DFT results

Crystal; Space group; Case; Method; Surface formation energy [J/m²]
Ta2MnB2; P4/mbm; (100) surface; DFT (r2SCAN); 3.17
Bi2CdMnO6; R3; (11-23) surface; r²SCAN+U; 0.80